Task: estimate the r2SCAN ΔSCF on r2SCAN+rVV10 geometries result for a Si atom (in C3H9Si; bonded to 3 C, and to N of the surface) of the adsorbed product of the step N-H* + SiMe3(NMe2) → N-SiMe3* + HNMe2 on Si(100)-(2×1):H,NH2 with one of each on every dimer and all NH2 along the same edge of the row (adsorption density 0.85 nm⁻²) (remark: its lab check passed, but had no case like this; the product may have lower forms).
Answer: Si 2p3/2 XPS peak position on a binding-energy scale zeroed at the adsorbate-free surface's vacuum level and calibrated with one measured line 104.80 eV, ΔBE(Si 2p3/2) vs. the substrate peak 1.55 eV, ΔBE_initial(Si 2p3/2) vs. substrate peak -0.16 eV and final-state (screening) contribution to the Si 2p3/2 binding energy shift from the substrate line 1.71 eV